Computed values

compound; case; method; distance from Se to Ge (the nearest Ge) [Å]; distance from Se to Ge (the 2nd to 4th nearest Ge) [Å]
diamond-cubic germanium; Se at a substitutional site, q = +1, spin S = 1/2; r2SCAN; 2.59; 2.63